First-principles data

r²SCAN predicts that MoRh₆Ti [P4/mmm, #123] has a formation energy of -0.48 eV per atom.
r2SCAN+rVV10 gives BaSb₂Se₄ [P2₁/c, #14] a gap slope with pressure of -71.1 meV/GPa, a calculated gap slope with log volume of 2.17 eV, a calculated least direct gap slope with log volume of 1.57 eV and a hydrostatic bulk modulus of 30.6 GPa.
r²SCAN predicts that hexagonal gallium(III) nitride has a gap slope with pressure of 35.3 meV/GPa, a calculated gap slope with log volume of -6.95 eV, a calculated least direct gap slope with log volume of -6.95 eV and a hydrostatic bulk modulus of 197 GPa. In experiments on it, the pressure slope of the gap is 42 meV/GPa and the bulk modulus is 193 GPa (hexagonal, Voigt average of measured single-crystal stiffnesses).
r²SCAN gives Ac2AsH2I [P-3m1] an electron mass (in the ab plane) of 0.63 m_e and an electron mass (along c) of 0.32 m_e.
r2SCAN shifted to the HSE06 gap + spin-orbit coupling predicts that BBiS₄Sr [P2₁/m, #11] has a calculated onset above band gap of 0.19 eV, an onset of direct absorption at 10 per μm of 2.44 eV, a direct absorption at 589 nm of 0.00 per μm and an efficiency of an ideal solar cell 0.5 μm thick by direct absorption of 16.2 %.
r²SCAN predicts that Pd₁₅Y₄Zr [P4/mmm, #123] has an interband ε2 (3 eV) of 22 and an interband ε2 (5 eV) of 10.
r²SCAN predicts that AuCSc₃ [I4/mcm, #140] has a states at the Fermi level per eV per atom of its element (Sc 3d) of 1.04, a states at the Fermi level per eV per atom of its element (Au 5d) of 0.067 and a states at the Fermi level per eV per atom of its element (C 2p) of 0.12.
r²SCAN gives CsF₃Tl [Fm-3m, #225] a field gradient Vzz (Cs) of 0.00 ×10²¹ V/m², a field gradient Vzz (F) of 9.38 ×10²¹ V/m² and a field gradient's asymmetry (F) of 0.00.
r2SCAN+rVV10 gives Ag3PdCl8 [R-3m] a states at the Fermi level of 0.62 per eV per atom.
r²SCAN gives Mg6In2N [Fm-3m] (remark: metallic, and in good metals electrons carry most of the heat) an electronic thermal conductivity by Wiedemann Franz at 300 K of 49 W/(m K), a bulk over shear modulus of 2.37, a longitudinal sound speed of 4.80 km/s, a transverse sound speed of 2.50 km/s, a mean sound speed of 2.79 km/s, a Debye temperature of 311 K and a minimum lattice thermal conductivity of 0.76 W/(m K).
r²SCAN predicts that CuIn₃Pd₂ [P4/mmm, #123] has a unscreened plasma energy of free electrons of 6.72 eV, a least unscreened plasma energy over polarisations of 5.62 eV, a lowest plasmon of 11.57 eV, a plasmonic quality −ε1/ε2 at 633 nm of 0.67, a sunlight absorbed by an opaque piece of 28 % and a daylight through a 10 nm film of 29 %.
r²SCAN predicts that Zr12InAl3 [P4/mmm] has a mean Bader basin volume (Zr) of 19.9 Å³, a mean Bader basin volume (In) of 28.3 Å³ and a mean Bader basin volume (Al) of 24.5 Å³.